DFT results

Compound	Space group	Theory	Remark	Result
ZrSi₃S₈	P3̄m1, #164	r2SCAN+D3(BJ)	-	elastic tensor component C44 9.66 GPa; νH 0.238
SbP₃	R3, #146	HSE06	-	elastic tensor component C44 37.83 GPa; νH 0.258; speed of sound (longitudinal, polycrystalline) 4.009 km/s; speed of sound (shear waves, polycrystal) 2.289 km/s; θD^el 267.6 K
Nb₈In intermetallic	I4/mmm, #139	PET-OMAD-S (machine-learned potential)	-	elastic tensor component C44 26.42 GPa; νH 0.417; speed of sound (longitudinal, polycrystalline) 4.471 km/s; speed of sound (shear waves, polycrystal) 1.687 km/s; θD^el 217.4 K
Na₅HCl₄	I4/mmm, #139	SevenNet-l3i5 (machine-learned potential)	-	elastic tensor component C44 11.69 GPa; νH 0.253; speed of sound (longitudinal, polycrystalline) 4.626 km/s; speed of sound (shear waves, polycrystal) 2.660 km/s; θD^el 313.4 K
La₂Pd₆Al intermetallic	P3̄m1, #164	PET-OMat-S (machine-learned potential)	-	elastic tensor component C44 26.33 GPa; νH 0.347; speed of sound (longitudinal, polycrystalline) 4.071 km/s; speed of sound (shear waves, polycrystal) 1.972 km/s; θD^el 245.7 K
RaSb₂O₆	P3̄1m, #162	PET-MAD-S 1.6+D3(BJ) (machine-learned potential)	-	elastic tensor component C44 44.69 GPa; νH 0.289; speed of sound (longitudinal, polycrystalline) 4.779 km/s; speed of sound (shear waves, polycrystal) 2.602 km/s; θD^el 341.0 K
ordered Cd₀.₆Hg₀.₄S₀.₈Se₀.₂	I4̄m2, #119	PBEsol	-	elastic tensor component C44 24.01 GPa; νH 0.374; speed of sound (longitudinal, polycrystalline) 3.628 km/s; speed of sound (shear waves, polycrystal) 1.628 km/s; θD^el 185.4 K
ordered Hg₀.₇₅Zn₀.₂₅Te	I4̄2m, #121	Stillinger-Weber (force field)	-	elastic tensor component C44 18.89 GPa; νH 0.343; speed of sound (longitudinal, polycrystalline) 2.944 km/s; speed of sound (shear waves, polycrystal) 1.440 km/s; θD^el 151.2 K
In₇P₂As₂Sb₃	R3m, #160	PET-OMAD-S (machine-learned potential)	-	elastic tensor component C44 19.73 GPa; νH 0.300; empirical-model Hv 3.355 GPa
tantalum aluminum boride Ta₄AlB₁₀	P6/mmm, #191	PET-MAD-S 1.6 (machine-learned potential)	-	elastic tensor component C44 98.75 GPa; νH 0.242
AgCu intermetallic	R3̄m, #166	EAM (force field)	-	elastic tensor component C44 32.10 GPa; νH 0.368
SrScAu₂Zn₂ intermetallic	C2/m, #12	SevenNet-l3i5 (machine-learned potential)	-	elastic tensor component C44 11.46 GPa; νH 0.377; speed of sound (longitudinal, polycrystalline) 3.072 km/s; speed of sound (shear waves, polycrystal) 1.366 km/s; θD^el 163.1 K
Sc₂CF₂ MXene	P3̄m1, #164	r2SCAN	-	elastic tensor component C44 57.00 GPa; νH 0.184; speed of sound (longitudinal, polycrystalline) 6.246 km/s; speed of sound (shear waves, polycrystal) 3.887 km/s; θD^el 548.7 K
LuH2Br	R-3m	PET-OMAD-S+D3(BJ) (machine-learned potential)	-	elastic tensor component C44 16.04 GPa; νH 0.284
strontium vanadium aluminum sulfide SrVAlS₄	P4/nbm, #125	r2SCAN	-	elastic tensor component C44 14.06 GPa; maximum local spin moment 1.778 μ_B; νH 0.282; speed of sound (longitudinal, polycrystalline) 4.675 km/s; speed of sound (shear waves, polycrystal) 2.574 km/s; θD^el 295.5 K
TiVAl2	I4/mmm	PET-OMat-S (machine-learned potential)	-	elastic tensor component C44 119.5 GPa; νH 0.297
Zr₆C₂N	P4₂/mnm, #136	PET-OMAD-S (machine-learned potential)	-	elastic tensor component C44 94.72 GPa; νH 0.292; speed of sound (longitudinal, polycrystalline) 6.234 km/s; speed of sound (shear waves, polycrystal) 3.380 km/s; θD^el 443.0 K
Mg₂TiAu₃ intermetallic	P4/mmm, #123	MACE-MPA-0 (machine-learned potential)	-	elastic tensor component C44 57.59 GPa; νH 0.334; speed of sound (longitudinal, polycrystalline) 3.494 km/s; speed of sound (shear waves, polycrystal) 1.745 km/s; θD^el 223.2 K
manganese aluminum tin carbide Mn₄AlSnC₂	P6̄m2, #187	r2SCAN	not the ground state; doubtful	elastic tensor component C44 53.43 GPa; νH 0.251; speed of sound (longitudinal, polycrystalline) 5.340 km/s; speed of sound (shear waves, polycrystal) 3.078 km/s; θD^el 440.0 K
WTiSi2C4	P3m1	PET-MAD-S 1.6 (machine-learned potential)	doubtful: the cell is unstable against strain in DFT	elastic tensor component C44 75.69 GPa; νH 0.279; speed of sound (longitudinal, polycrystalline) 7.461 km/s; speed of sound (shear waves, polycrystal) 4.134 km/s; θD^el 604.1 K
Hf₈Al intermetallic	I4/mmm, #139	PET-OMat-S (machine-learned potential)	-	elastic tensor component C44 68.34 GPa; νH 0.289; speed of sound (longitudinal, polycrystalline) 3.624 km/s; speed of sound (shear waves, polycrystal) 1.975 km/s; θD^el 235.4 K
ordered Ba₀.₅Ca₀.₅As	P6̄m2, #187	PBEsol	-	elastic tensor component C44 28.75 GPa; νH 0.261; speed of sound (longitudinal, polycrystalline) 4.129 km/s; speed of sound (shear waves, polycrystal) 2.347 km/s; θD^el 248.7 K
Rh₃BSn	P4/mbm, #127	SevenNet-0 (machine-learned potential)	-	elastic tensor component C44 24.54 GPa; νH 0.405; speed of sound (longitudinal, polycrystalline) 4.625 km/s; speed of sound (shear waves, polycrystal) 1.850 km/s; θD^el 257.5 K
calcium mercury oxide CaHgO₂	P6₃/mmc, #194	MACE-MPA-0 (machine-learned potential)	-	elastic tensor component C44 2.96 GPa; νH 0.388
ordered MgHf₀.₅Ti₀.₅O₃	R3, #146	SevenNet-0+D3(BJ) (machine-learned potential)	-	elastic tensor component C44 75.18 GPa; max. Γ phonon freq. (computed cell) 751.4 cm^-1; νH 0.302; speed of sound (longitudinal, polycrystalline) 6.895 km/s; speed of sound (shear waves, polycrystal) 3.671 km/s; θD^el 551.9 K
HgSiO₃	R3̄c, #167	MACE-MPA-0 (machine-learned potential)	-	elastic tensor component C44 57.23 GPa; max. Γ phonon freq. (computed cell) 728.2 cm^-1; νH 0.339; speed of sound (longitudinal, polycrystalline) 5.917 km/s; speed of sound (shear waves, polycrystal) 2.923 km/s; θD^el 452.2 K
MgPdGa	P-62m	SevenNet-0 (machine-learned potential)	-	elastic tensor component C44 25.61 GPa; νH 0.399; speed of sound (longitudinal, polycrystalline) 4.055 km/s; speed of sound (shear waves, polycrystal) 1.662 km/s; θD^el 218.5 K
rubidium manganese vanadium chloride RbMnVCl₆	P312, #149	SevenNet-l3i5 (machine-learned potential)	-	elastic tensor component C44 7.12 GPa; νH 0.313; speed of sound (longitudinal, polycrystalline) 3.353 km/s; speed of sound (shear waves, polycrystal) 1.749 km/s; θD^el 188.3 K
Fe₃Ni₄Ga intermetallic	I4/mmm, #139	SevenNet-l3i5 (machine-learned potential)	-	elastic tensor component C44 98.76 GPa; νH 0.308; speed of sound (longitudinal, polycrystalline) 5.126 km/s; speed of sound (shear waves, polycrystal) 2.701 km/s; θD^el 400.1 K
Mg₂HfGa₅ intermetallic	I4/mmm, #139	PET-OMAD-S (machine-learned potential)	-	elastic tensor component C44 21.89 GPa; νH 0.292; speed of sound (longitudinal, polycrystalline) 4.013 km/s; speed of sound (shear waves, polycrystal) 2.175 km/s; θD^el 280.1 K
strontium yttrium platinum phosphide SrYPt₂P₂	P3̄m1, #164	PET-OMAD-S (machine-learned potential)	-	elastic tensor component C44 42.21 GPa; νH 0.315; speed of sound (longitudinal, polycrystalline) 4.264 km/s; speed of sound (shear waves, polycrystal) 2.217 km/s; θD^el 272.0 K
CoNi₄ intermetallic	I4/m, #87	MACE-MPA-0 (machine-learned potential)	-	elastic tensor component C44 143.1 GPa; νH 0.292; speed of sound (longitudinal, polycrystalline) 6.364 km/s; speed of sound (shear waves, polycrystal) 3.450 km/s; θD^el 516.1 K